First-principles data

model native oxide of Cu: Cu$_{2}$O(100), bridging OH coverage 5.6 per nm², reaction HfCp(NMe2)3 → Hf(C5H5)(NMe2)2* + NMe2* (with further changes of bonds; HfCp(NMe2)3 = (cyclopentadienyl)tris(dimethylamido)hafnium), simulation cell cross-section 1.43 nm² by r²SCAN+rVV10 → Hf–O separation at the saddle point for the bond that forms 2.08 Å, N–Cu separation at the saddle point for the bond that forms 1.90 Å, d$_{TS}$(Hf–N) of the bond cleaved in the reaction 2.95 Å, lower bound on the saddle-point imaginary frequency 50 cm-1
clean (101) facet of anatase TiO$_{2}$, reaction HfCl4 → HfCl3* + Cl* (dissociative adsorption), periodic surface cell, 1.16 nm² by r²SCAN+rVV10 → R(Hf-O) in the transition-state geometry, new bond 1.93 Å, R(Cl-Ti) in the transition-state geometry, new bond 2.31 Å, TS bond length of the Hf–Cl bond that is cleaved 3.36 Å, minimum possible magnitude of the imaginary frequency at the saddle point 76 cm-1
a-WO$_{3}$ with 4.1 OH/nm² (W native oxide model), reaction Hf(OiPr)4 → Hf(OiPr)3* + OiPr* (Hf(OiPr)4 = tetraisopropoxohafnium), simulation cell cross-section 1.46 nm² by r²SCAN+rVV10 (remark: one patch of a glass that a learned potential made) → Hf–O separation at the saddle point for the bond that forms 2.02 Å, O–W separation at the saddle point for the bond that forms 1.90 Å, d$_{TS}$(Hf–O) of the bond cleaved in the reaction 2.99 Å, lower bound on the saddle-point imaginary frequency 54 cm-1
bare Ru(0001), reaction HfCp(OMe)3 → Hf(C5H5)(OMe)2* + OMe* (HfCp(OMe)3 = (cyclopentadienyl)trimethoxohafnium), 1.01 nm² cell by r²SCAN+rVV10 → d$_{TS}$(Hf–O) of the bond cleaved in the reaction 3.42 Å, lower bound on the saddle-point imaginary frequency 108 cm-1
α-cristobalite SiO2(101) with 4.9 single silanols per nm², reaction O-HfCl3* + OH → O-HfCl2(OH)* + Cl (ligand's substitution by a radical; following O-H* + HfCl4 → O-HfCl3* + HCl; the grafted Hf is bonded to one O and one OH of the surface), 1.63 nm² cell by r²SCAN+rVV10 (remark: the saddle may be that of another motion) → R(Hf-O) in the transition-state geometry, new bond 1.96 Å, TS bond length of the Hf–Cl bond that is cleaved 4.43 Å, minimum possible magnitude of the imaginary frequency at the saddle point 26 cm-1
bare HfO$_{2}$($\bar{1}$11) in the monoclinic phase, reaction HfCp(NMe2)3 → Hf(C5H5)(NMe2)2* + NMe2* (dissociative adsorption), periodic surface cell, 1.31 nm² by r²SCAN+rVV10 (remark: the saddle covers only a later part of the step; the saddle may be that of another motion) → R(Hf-O) in the transition-state geometry, new bond 2.01 Å, R(N-Hf) in the transition-state geometry, new bond 2.16 Å, TS bond length of the Hf–N bond that is cleaved 3.28 Å, minimum possible magnitude of the imaginary frequency at the saddle point 34 cm-1